Simulation summary

At the DFT-r2SCAN level, the (101) facet of La₃Pt₂Si₂N₃ in No. 139 (outermost layer half a layer of La, subsurface N and La) shows a WF of 2.1 eV.
According to r²SCAN with HSE06 band edges, O vacancy in BaTe2O6 in Cmcm (site 16h at 0.24 0.11 0.04, in the growth that favours it most) (remark: further charges may be stable) has a midgap formation energy of 0.86 eV.